[r2SCAN+DMFT at 600 K with a fixed double counting, paramagnetic] ZrTiSi2 (zirconium titanium silicide) (Pmc21), double counting: fixed, bands: r2scan, kelvin: 600: gap in the paramagnetic DMFT spectral function = 0.0 eV, DMFT mass renormalization = 1.09, Sommerfeld constant per formula unit calculated within DMFT = 2.7 mJ/(mol K²), largest persistent on-site moment along one axis in the paramagnetic DMFT solution = 0.00 μ_B, largest instantaneous local magnetic moment along one axis from DMFT = 1.60 μ_B